{"compound": "Nb6FePt", "space_group": "#200", "method": "r2SCAN meta-GGA", "average QTAIM atomic volume of Nb [Å^3]": 16.0, "average QTAIM atomic volume of Fe [Å^3]": 16.6, "average QTAIM atomic volume of Pt [Å^3]": 23.2}
{"compound": "Sc2Ni2Ge", "space_group": "#15", "method": "r2SCAN meta-GGA", "average QTAIM atomic volume of Sc [Å^3]": 11.2, "average QTAIM atomic volume of Ni [Å^3]": 17.3, "average QTAIM atomic volume of Ge [Å^3]": 20.9}
{"compound": "RaGdCuTe3", "space_group": "Cmcm", "method": "r²SCAN+rVV10", "average QTAIM atomic volume of Ra [Å^3]": 32.0, "average QTAIM atomic volume of Gd [Å^3]": 18.4, "average QTAIM atomic volume of Cu [Å^3]": 16.5, "average QTAIM atomic volume of Te [Å^3]": 42.2}
{"compound": "C16H14MnN8", "space_group": "#14", "method": "r²SCAN+rVV10", "average QTAIM atomic volume of Mn [Å^3]": 9.9, "average QTAIM atomic volume of C [Å^3]": 9.7, "average QTAIM atomic volume of N [Å^3]": 18.0, "average QTAIM atomic volume of H [Å^3]": 6.6}
{"compound": "GaAlS3", "space_group": "#11", "method": "r²SCAN+rVV10", "average QTAIM atomic volume of Ga [Å^3]": 12.3, "average QTAIM atomic volume of Al [Å^3]": 5.6, "average QTAIM atomic volume of S [Å^3]": 28.8}
{"compound": "Cs3Mn2I8", "space_group": "#166", "method": "r²SCAN+U+rVV10", "average QTAIM atomic volume of Cs [Å^3]": 41.8, "average QTAIM atomic volume of Mn [Å^3]": 15.7, "average QTAIM atomic volume of I [Å^3]": 55.1}
{"compound": "AgBi4F13", "space_group": "#82", "method": "r2SCAN meta-GGA", "average QTAIM atomic volume of Ag [Å^3]": 19.9, "average QTAIM atomic volume of Bi [Å^3]": 16.1, "average QTAIM atomic volume of F [Å^3]": 12.7}
{"compound": "CsCuScCl5", "space_group": "C2/c", "method": "r²SCAN+rVV10", "average QTAIM atomic volume of Cs [Å^3]": 36.3, "average QTAIM atomic volume of Cu [Å^3]": 15.3, "average QTAIM atomic volume of Sc [Å^3]": 9.8, "average QTAIM atomic volume of Cl [Å^3]": 31.1}
{"compound": "Hf6C5O", "space_group": "#12", "method": "r2SCAN meta-GGA", "average QTAIM atomic volume of Hf [Å^3]": 11.2, "average QTAIM atomic volume of C [Å^3]": 13.9, "average QTAIM atomic volume of O [Å^3]": 11.7}
{"compound": "aluminum metaphosphate (AlP3O9)", "space_group": "#9", "method": "r2SCAN meta-GGA", "average QTAIM atomic volume of Al [Å^3]": 3.2, "average QTAIM atomic volume of P [Å^3]": 2.8, "average QTAIM atomic volume of O [Å^3]": 15.4}
{"compound": "Pd4InSi", "space_group": "#62", "method": "r2SCAN meta-GGA", "average QTAIM atomic volume of Pd [Å^3]": 17.0, "average QTAIM atomic volume of In [Å^3]": 16.1, "average QTAIM atomic volume of Si [Å^3]": 9.9}
{"compound": "C12H12BF2N3O", "space_group": "P-1", "method": "r²SCAN+rVV10", "average QTAIM atomic volume of C [Å^3]": 9.2, "average QTAIM atomic volume of H [Å^3]": 6.3, "average QTAIM atomic volume of B [Å^3]": 1.1, "average QTAIM atomic volume of O [Å^3]": 15.1, "average QTAIM atomic volume of N [Å^3]": 14.2, "average QTAIM atomic volume of F [Å^3]": 15.0}
{"compound": "SrPtCuSb2", "space_group": "#129", "method": "r2SCAN meta-GGA", "average QTAIM atomic volume of Sr [Å^3]": 19.4, "average QTAIM atomic volume of Pt [Å^3]": 26.3, "average QTAIM atomic volume of Cu [Å^3]": 17.2, "average QTAIM atomic volume of Sb [Å^3]": 26.2}
{"compound": "NaCr3O8", "space_group": "#12", "method": "r²SCAN+U", "average QTAIM atomic volume of Na [Å^3]": 8.7, "average QTAIM atomic volume of Cr [Å^3]": 7.3, "average QTAIM atomic volume of O [Å^3]": 15.7}
{"compound": "V2WRu5", "space_group": "#55", "method": "r2SCAN meta-GGA", "average QTAIM atomic volume of V [Å^3]": 9.2, "average QTAIM atomic volume of W [Å^3]": 13.2, "average QTAIM atomic volume of Ru [Å^3]": 16.1}
{"compound": "Hf2TiRh3", "space_group": "#164", "method": "r2SCAN meta-GGA", "average QTAIM atomic volume of Hf [Å^3]": 13.0, "average QTAIM atomic volume of Ti [Å^3]": 10.2, "average QTAIM atomic volume of Rh [Å^3]": 20.8}
{"compound": "Y4Ni3In16", "space_group": "#123", "method": "r2SCAN meta-GGA", "average QTAIM atomic volume of Y [Å^3]": 17.3, "average QTAIM atomic volume of Ni [Å^3]": 16.0, "average QTAIM atomic volume of In [Å^3]": 25.0}
{"compound": "CoPdSn4", "space_group": "#166", "method": "r2SCAN meta-GGA", "average QTAIM atomic volume of Co [Å^3]": 15.1, "average QTAIM atomic volume of Pd [Å^3]": 20.8, "average QTAIM atomic volume of Sn [Å^3]": 22.4}
{"compound": "TaVMn2Ir2Al2", "space_group": "P-4m2", "method": "r2SCAN meta-GGA", "average QTAIM atomic volume of Ta [Å^3]": 12.4, "average QTAIM atomic volume of V [Å^3]": 9.2, "average QTAIM atomic volume of Mn [Å^3]": 13.3, "average QTAIM atomic volume of Ir [Å^3]": 24.4, "average QTAIM atomic volume of Al [Å^3]": 5.0}
{"compound": "Y4CO", "space_group": "#10", "method": "r²SCAN+rVV10", "average QTAIM atomic volume of Y [Å^3]": 22.7, "average QTAIM atomic volume of C [Å^3]": 20.6, "average QTAIM atomic volume of O [Å^3]": 14.1}
{"compound": "BaCu2Se2", "space_group": "#62", "method": "r2SCAN meta-GGA", "average QTAIM atomic volume of Ba [Å^3]": 25.3, "average QTAIM atomic volume of Cu [Å^3]": 14.6, "average QTAIM atomic volume of Se [Å^3]": 26.9}
{"compound": "Hf4AlSi", "space_group": "I422", "method": "r2SCAN meta-GGA", "average QTAIM atomic volume of Hf [Å^3]": 18.5, "average QTAIM atomic volume of Al [Å^3]": 17.8, "average QTAIM atomic volume of Si [Å^3]": 24.3}
{"compound": "Fr2TeSe8", "space_group": "#2", "method": "r²SCAN+rVV10", "average QTAIM atomic volume of Fr [Å^3]": 42.0, "average QTAIM atomic volume of Te [Å^3]": 33.9, "average QTAIM atomic volume of Se [Å^3]": 33.3}
{"compound": "K3MgCd2Cl9", "space_group": "#164", "method": "r²SCAN+rVV10", "average QTAIM atomic volume of K [Å^3]": 23.7, "average QTAIM atomic volume of Mg [Å^3]": 5.4, "average QTAIM atomic volume of Cd [Å^3]": 14.9, "average QTAIM atomic volume of Cl [Å^3]": 32.0}
{"compound": "PdCuGa4", "space_group": "#140", "method": "r2SCAN meta-GGA", "average QTAIM atomic volume of Pd [Å^3]": 17.9, "average QTAIM atomic volume of Cu [Å^3]": 13.6, "average QTAIM atomic volume of Ga [Å^3]": 15.9}
{"compound": "Sr3Sn2MoO9", "space_group": "C2/m", "method": "r²SCAN+U", "average QTAIM atomic volume of Sr [Å^3]": 16.5, "average QTAIM atomic volume of Sn [Å^3]": 9.2, "average QTAIM atomic volume of Mo [Å^3]": 10.2, "average QTAIM atomic volume of O [Å^3]": 13.4}
{"compound": "KSnI2Br", "space_group": "#11", "method": "r²SCAN+rVV10", "average QTAIM atomic volume of K [Å^3]": 23.3, "average QTAIM atomic volume of Sn [Å^3]": 25.7, "average QTAIM atomic volume of I [Å^3]": 52.9, "average QTAIM atomic volume of Br [Å^3]": 43.1}
{"compound": "FeTiTaO6", "space_group": "#102", "method": "r²SCAN+U", "average QTAIM atomic volume of Fe [Å^3]": 7.6, "average QTAIM atomic volume of Ti [Å^3]": 6.8, "average QTAIM atomic volume of Ta [Å^3]": 8.9, "average QTAIM atomic volume of O [Å^3]": 12.5}
{"compound": "C18H26N2O20Yb2", "space_group": "#2", "method": "r²SCAN+rVV10", "average QTAIM atomic volume of N [Å^3]": 15.0, "average QTAIM atomic volume of H [Å^3]": 3.4, "average QTAIM atomic volume of Yb [Å^3]": 11.8, "average QTAIM atomic volume of C [Å^3]": 8.1, "average QTAIM atomic volume of O [Å^3]": 16.8}
{"compound": "Rb2BeSe2", "space_group": "#72", "method": "r²SCAN+rVV10", "average QTAIM atomic volume of Rb [Å^3]": 29.0, "average QTAIM atomic volume of Be [Å^3]": 2.6, "average QTAIM atomic volume of Se [Å^3]": 41.8}
{"compound": "BaSr3Zn2", "space_group": "C2/m", "method": "r2SCAN meta-GGA", "average QTAIM atomic volume of Ba [Å^3]": 42.2, "average QTAIM atomic volume of Sr [Å^3]": 41.8, "average QTAIM atomic volume of Zn [Å^3]": 44.1}
{"compound": "Ag6BiCl12", "space_group": "#148", "method": "r²SCAN+rVV10", "average QTAIM atomic volume of Ag [Å^3]": 18.2, "average QTAIM atomic volume of Bi [Å^3]": 19.4, "average QTAIM atomic volume of Cl [Å^3]": 28.0}